With r²SCAN+U, we obtain for AgCrF4 (space group Cmmm) a net magnetization of 0.41 T.